{"formula": "adsorbate-free W(110)", "case": "Br atom (bonded to 3 W of the surface) of reacted HBr (split into Br (on W) and H (on W)), adsorbed at an areal density of 0.88/nm²", "xc": "r2SCAN+rVV10", "remark": "other products may be lower", "shortest Br–W bond length to the surface [Å]": 2.65, "longest Br–W bond length to the surface [Å]": 2.72, "vertical offset Δz from the highest non-H atom of the pre-adsorption surface [Å]": 2.1}